trigonal NaCuPuCl6 [P-31c] was studied in r2SCAN+U+rVV10, where its magnitude of m_s(Pu) with SOC equals 3.74 μ_B and its net spin magnetic moment including spin–orbit interaction equals 3.86 μB per formula unit.
K2PaU2Se6 [C2/m] was studied in r2SCAN+rVV10, where its magnitude of m_s(Pa) with SOC equals 1.01 μ_B, its magnitude of m_s(U) with SOC equals 2.45 μ_B and its net spin magnetic moment including spin–orbit interaction equals 6.72 μB per formula unit.
tetragonal MgTi2MnIr2Ga2 [P-4m2] was studied in r2SCAN, where its magnitude of m_s(Mn) with SOC equals 3.81 μ_B.
Within r2SCAN+rVV10, triclinic Gd4CoAt5 [P-1] is found to have a magnitude of m_s(Gd) with SOC of 7.09 μ_B and a magnitude of m_s(Co) with SOC of 1.08 μ_B.